Q: What does r2SCAN meta-GGA give for Y2ZnInAl (P21/m, monoclinic)?
A: The bulk modulus is 66 GPa.

Q: What does r2SCAN meta-GGA give for Sr2Ca6Rh (Fm-3m, cubic)?
A: The bulk modulus is 17 GPa.

Q: What does r2SCAN meta-GGA give for lithium europium tetraphosphate (LiEuP4O12) (C2/c, monoclinic)?
A: The bulk modulus is 57 GPa.

Task: estimate the r2SCAN meta-GGA result for yttrium platinum borocarbide (YPt2B2C) (I4/mmm, tetragonal).
Answer: bulk modulus 216 GPa

Task: estimate the r2SCAN meta-GGA result for SnSbF5 (Cc).
Answer: bulk modulus 14 GPa

Task: estimate the r2SCAN meta-GGA result for BaSrInSbO6 (F-43m).
Answer: bulk modulus 153 GPa

Task: estimate the r²SCAN+rVV10 result for NiMnTeS (R3m, rhombohedral).
Answer: bulk modulus 37 GPa

Q: What does r2SCAN meta-GGA give for Y3Cu4Ge2 (P-62m, hexagonal)?
A: The bulk modulus is 95 GPa.

Q: What does r2SCAN meta-GGA give for ScNi4Al3 (R-3m, rhombohedral)?
A: The bulk modulus is 154 GPa.

Task: estimate the r²SCAN+rVV10 result for AgScZrSe4 (Imma).
Answer: bulk modulus 68 GPa

Task: estimate the r2SCAN meta-GGA result for monoclinic Sr2CdWO6.
Answer: bulk modulus 137 GPa

Q: What does r2SCAN meta-GGA give for Tutton's salt K2Zn(SO4)2·6H2O?
A: The bulk modulus is 28 GPa.

Task: estimate the r2SCAN meta-GGA result for Mg4IrIn3 (P4/mmm).
Answer: bulk modulus 58 GPa

Q: What does r2SCAN meta-GGA give for NaAlP2S6 (Fdd2)?
A: The bulk modulus is 23 GPa.

Q: What does r²SCAN+rVV10 give for C8H9NO4S (P-1, triclinic)?
A: The bulk modulus is 12 GPa.

Q: What does r²SCAN+rVV10 give for C10H8CdClN3S (P-1, triclinic)?
A: The bulk modulus is 17 GPa.

Task: estimate the r2SCAN meta-GGA result for Ba8PdPtAu2 (P2/m, monoclinic).
Answer: bulk modulus 20 GPa

Task: estimate the r2SCAN meta-GGA result for Y3Au2Al7 (Cmmm).
Answer: bulk modulus 91 GPa

Task: estimate the r2SCAN meta-GGA result for Ca2SeS (R-3m).
Answer: bulk modulus 56 GPa

Task: estimate the r2SCAN meta-GGA result for Li3Sr3Ni4N4 (Immm, orthorhombic).
Answer: bulk modulus 75 GPa

Q: What does r2SCAN meta-GGA give for RhPdZnGa (P4mm, tetragonal)?
A: The bulk modulus is 183 GPa.

Q: What does r2SCAN meta-GGA give for Ca2TaN3 (Cmc21, orthorhombic)?
A: The bulk modulus is 95 GPa.

Q: What does r2SCAN meta-GGA give for Ca2NiCoN2 (Pmmm, orthorhombic)?
A: The bulk modulus is 112 GPa.

Task: estimate the r2SCAN meta-GGA result for cubic sodium tetraselenophosphate.
Answer: bulk modulus 23 GPa